DFT results

1. NbSbO$_{5}$ [Cc, no. 9]: DFT-r2SCAN D$_{calc}$ 4.97 g/cm3, energy relative to the most stable decomposition products 143 meV per atom, cohesive energy of the solid 5.35 eV/atom
2. CaY$_{2}$ZrTe$_{6}$ [C2/m, no. 12]: r2SCAN+rVV10 incompressibility 30 GPa
3. K₃RbPO₃N [P2₁3, No. 198]: DFT-r2SCAN D$_{calc}$ 2.69 g/cm3, energy relative to the most stable decomposition products 60 meV per atom, cohesive energy of the solid 3.85 eV/atom
4. ReRh [Pbcm]: r2SCAN, from the Fermi surface average plasma frequency 4.78 eV